{"compound": "amorphous In-Ga-Zn oxide (In:Ga:Zn = 2:1:1)", "system": "O atom (neighbours Ga at 1.87 Å (which has 5 O), In at 2.21 Å (6 O), In at 2.24 Å (6 O), Zn at 2.26 Å (4 O)), defect-free, quenched sample 3, 1 eV broadening, energy scale calibrated to ZnO's measured peak", "method": "LAK with a full core hole on r2SCAN geometries", "remark": "such values missed their lab check; a learned potential made the glass", "onset of the O K-edge absorption (where the cross-section reaches 0.25 Mb) [eV]": 531.89, "centroid of the O K-edge absorption (over 528 to 548 eV) [eV]": 538.58, "peak energy of the O K-edge absorption (1st of 3 peaks) [eV]": 533.8, "peak energy of the O K-edge absorption (2nd of 3 peaks) [eV]": 539.7, "peak energy of the O K-edge absorption (3rd of 3 peaks) [eV]": 542.7}
{"compound": "amorphous In-Zn oxide (In:Zn = 1:1)", "system": "O atom (neighbours Zn at 2.00 Å (which has 4 O), Zn at 2.06 Å (5 O), In at 2.12 Å (6 O), In at 2.36 Å (6 O)), defect-free, quenched sample 1, 1 eV broadening, energy scale calibrated to ZnO's measured peak", "method": "r2SCAN with a full core hole", "remark": "such values missed their lab check; a learned potential made the glass", "onset of the O K-edge absorption (where the cross-section reaches 0.25 Mb) [eV]": 531.78, "centroid of the O K-edge absorption (over 528 to 548 eV) [eV]": 538.26, "peak energy of the O K-edge absorption (1st of 2 peaks) [eV]": 534.2, "peak energy of the O K-edge absorption (2nd of 2 peaks) [eV]": 536.4}
{"compound": "amorphous mixed oxide of indium, gallium and zinc in the atomic proportions 3:1:2", "system": "O atom (neighbours Ga at 1.87 Å (which has 4 O), In at 2.17 Å (5 O), In at 2.17 Å (5 O); 2.91 Å from the defect) at an O vacancy (charge +2; the missing O was bonded to 1 In, 1 Ga and 2 Zn; nearest metals Zn at 2.3 Å, In at 2.7 Å, Zn at 2.7 Å, Ga at 2.9 Å and Ga at 3.3 Å), 1 eV broadening, energy scale calibrated to ZnO's measured peak", "method": "r2SCAN with a full core hole", "remark": "such values missed their lab check; a learned potential made the glass", "onset of the O K-edge absorption (where the cross-section reaches 0.25 Mb) [eV]": 531.65, "centroid of the O K-edge absorption (over 528 to 548 eV) [eV]": 538.25, "peak energy of the O K-edge absorption (1st of 2 peaks) [eV]": 534.1, "peak energy of the O K-edge absorption (2nd of 2 peaks) [eV]": 537.8}
{"compound": "amorphous In-Ga-Zn oxide (In:Ga:Zn = 10:1:1)", "system": "O atom (of a hydroxyl; neighbours Zn at 2.13 Å (which has 5 O), In at 2.20 Å (6 O), In at 2.28 Å (5 O); H at 1.003 Å; 1.0 Å from the defect) at interstitial H (charge +1; as a hydroxyl; nearest metals Zn at 2.4 Å, In at 2.6 Å, Ga at 2.6 Å, In at 2.7 Å and In at 2.8 Å), 1 eV broadening, energy scale calibrated to ZnO's measured peak", "method": "LAK with a full core hole on r2SCAN geometries", "remark": "such values missed their lab check; a learned potential made the glass", "onset of the O K-edge absorption (where the cross-section reaches 0.25 Mb) [eV]": 533.42, "centroid of the O K-edge absorption (over 528 to 548 eV) [eV]": 539.33, "peak energy of the O K-edge absorption (1st of 2 peaks) [eV]": 535.3, "peak energy of the O K-edge absorption (2nd of 2 peaks) [eV]": 539.0}
{"compound": "glassy InGaZnO4", "system": "O atom (neighbours Ga at 1.82 Å (which has 4 O), Zn at 1.89 Å (3 O), In at 2.17 Å (6 O)), defect-free, quenched sample 3, 1 eV broadening, energy scale calibrated to ZnO's measured peak", "method": "r2SCAN with a full core hole", "remark": "such values missed their lab check; a learned potential made the glass", "onset of the O K-edge absorption (where the cross-section reaches 0.25 Mb) [eV]": 532.22, "centroid of the O K-edge absorption (over 528 to 548 eV) [eV]": 538.55, "peak energy of the O K-edge absorption (1st of 3 peaks) [eV]": 534.5, "peak energy of the O K-edge absorption (2nd of 3 peaks) [eV]": 537.6, "peak energy of the O K-edge absorption (3rd of 3 peaks) [eV]": 544.7}
{"compound": "indium gallium oxide (amorphous, 3 In per 1 Ga)", "system": "O atom (neighbours Ga at 1.92 Å (which has 5 O), Ga at 1.95 Å (5 O), In at 2.11 Å (5 O)), defect-free, quenched sample 1, 1 eV broadening, energy scale calibrated to ZnO's measured peak", "method": "LAK with a full core hole on r2SCAN geometries", "remark": "such values missed their lab check; a learned potential made the glass", "onset of the O K-edge absorption (where the cross-section reaches 0.25 Mb) [eV]": 531.64, "centroid of the O K-edge absorption (over 528 to 548 eV) [eV]": 538.91, "peak energy of the O K-edge absorption (1st of 3 peaks) [eV]": 533.5, "peak energy of the O K-edge absorption (2nd of 3 peaks) [eV]": 537.9, "peak energy of the O K-edge absorption (3rd of 3 peaks) [eV]": 540.2}
{"compound": "amorphous In2O3", "system": "O atom (neighbours In at 2.08 Å (which has 5 O), In at 2.09 Å (6 O), In at 2.21 Å (5 O); 3.61 Å from the defect) at an O vacancy (charge 0; the missing O was bonded to 3 In; nearest metals In at 1.9 Å, In at 2.4 Å, In at 3.1 Å, In at 3.7 Å and In at 3.8 Å), 1 eV broadening, energy scale calibrated to ZnO's measured peak", "method": "LAK with a full core hole on r2SCAN geometries", "remark": "such values missed their lab check; a learned potential made the glass; the structure isn't a minimum in HSE06; it may ionize in a larger cell; includes a lasting rearrangement of the glass", "onset of the O K-edge absorption (where the cross-section reaches 0.25 Mb) [eV]": 531.11, "centroid of the O K-edge absorption (over 528 to 548 eV) [eV]": 538.21, "peak energy of the O K-edge absorption (1st of 3 peaks) [eV]": 532.8, "peak energy of the O K-edge absorption (2nd of 3 peaks) [eV]": 536.9, "peak energy of the O K-edge absorption (3rd of 3 peaks) [eV]": 540.3}
{"compound": "amorphous mixed oxide of indium, gallium and zinc in the atomic proportions 1:3:6", "system": "O atom (neighbours Ga at 1.89 Å (which has 4 O), Ga at 1.91 Å (4 O), Zn at 2.06 Å (5 O), Zn at 2.11 Å (4 O)), defect-free, quenched sample 1, 1 eV broadening, energy scale calibrated to ZnO's measured peak", "method": "LAK with a full core hole on r2SCAN geometries", "remark": "such values missed their lab check; a learned potential made the glass", "onset of the O K-edge absorption (where the cross-section reaches 0.25 Mb) [eV]": 533.22, "centroid of the O K-edge absorption (over 528 to 548 eV) [eV]": 538.47, "peak energy of the O K-edge absorption (the only peak) [eV]": 535.5}
{"compound": "amorphous In-Ga-Zn oxide (In:Ga:Zn = 1:1:2)", "system": "hydroxyl's O at interstitial H (charge +1)", "method": "r2SCAN with half a core hole", "remark": "such values missed their lab check; a learned potential made the glass; some sites include a lasting rearrangement of the glass", "onset of the O K-edge absorption (where the cross-section reaches 0.25 Mb, with 1 eV broadening, calibrated to ZnO's measured peak, mean over 16 sites) [eV]": 533.77, "onset of the O K-edge absorption (where the cross-section reaches 0.25 Mb, with 1 eV broadening, calibrated to ZnO's measured peak, lowest of 16 sites) [eV]": 532.90, "onset of the O K-edge absorption (where the cross-section reaches 0.25 Mb, with 1 eV broadening, calibrated to ZnO's measured peak, highest of 16 sites) [eV]": 534.55, "scatter (1σ) of the onset of the O K-edge absorption (over 16 sites) [eV]": 0.51, "onset of the O K-edge absorption (where the cross-section reaches 0.25 Mb, with 1 eV broadening, calibrated to ZnO's measured peak, mean over the 3 sites where it's bonded to 1 Ga and 1 Zn) [eV]": 534.17, "onset of the O K-edge absorption (where the cross-section reaches 0.25 Mb, with 1 eV broadening, calibrated to ZnO's measured peak, mean over the 4 sites where it's bonded to 2 In and 1 Zn) [eV]": 533.37}
{"compound": "amorphous mixed oxide of indium, gallium and zinc in the atomic proportions 4:2:3", "system": "O atom (neighbours Zn at 2.02 Å (which has 4 O), In at 2.04 Å (5 O), Zn at 2.11 Å (5 O), In at 2.12 Å (6 O)), defect-free, quenched sample 1, 1 eV broadening, energy scale calibrated to ZnO's measured peak", "method": "r2SCAN with half a core hole", "remark": "such values missed their lab check; a learned potential made the glass", "onset of the O K-edge absorption (where the cross-section reaches 0.25 Mb) [eV]": 531.32, "centroid of the O K-edge absorption (over 528 to 548 eV) [eV]": 538.95, "peak energy of the O K-edge absorption (1st of 5 peaks) [eV]": 533.6, "peak energy of the O K-edge absorption (2nd of 5 peaks) [eV]": 535.4, "peak energy of the O K-edge absorption (3rd of 5 peaks) [eV]": 538.4, "peak energy of the O K-edge absorption (4th of 5 peaks) [eV]": 540.7}
{"compound": "amorphous mixed oxide of indium, gallium and zinc in the atomic proportions 2:1:2", "system": "O atom (neighbours In at 2.08 Å (which has 5 O), In at 2.11 Å (5 O), In at 2.11 Å (6 O)), defect-free, quenched sample 2, 1 eV broadening, energy scale calibrated to ZnO's measured peak", "method": "r2SCAN with half a core hole", "remark": "such values missed their lab check; a learned potential made the glass", "onset of the O K-edge absorption (where the cross-section reaches 0.25 Mb) [eV]": 531.13, "centroid of the O K-edge absorption (over 528 to 548 eV) [eV]": 538.38, "peak energy of the O K-edge absorption (1st of 3 peaks) [eV]": 533.1, "peak energy of the O K-edge absorption (2nd of 3 peaks) [eV]": 537.1, "peak energy of the O K-edge absorption (3rd of 3 peaks) [eV]": 539.9}
{"compound": "amorphous In-Ga-Zn oxide (In:Ga:Zn = 5:1:6)", "system": "O atom (neighbours Ga at 2.02 Å (which has 4 O), Zn at 2.03 Å (4 O), In at 2.14 Å (5 O), In at 2.15 Å (5 O); 2.39 Å from the defect) at an O vacancy (charge 0; the missing O was bonded to 1 In, 1 Ga and 2 Zn; nearest metals Ga at 1.7 Å, In at 1.8 Å, Zn at 1.9 Å, Zn at 2.8 Å and Zn at 2.9 Å), 1 eV broadening, energy scale calibrated to ZnO's measured peak", "method": "LAK with a full core hole on r2SCAN geometries", "remark": "such values missed their lab check; a learned potential made the glass", "onset of the O K-edge absorption (where the cross-section reaches 0.25 Mb) [eV]": 531.73, "centroid of the O K-edge absorption (over 528 to 548 eV) [eV]": 538.39, "peak energy of the O K-edge absorption (1st of 3 peaks) [eV]": 533.6, "peak energy of the O K-edge absorption (2nd of 3 peaks) [eV]": 538.1, "peak energy of the O K-edge absorption (3rd of 3 peaks) [eV]": 545.0}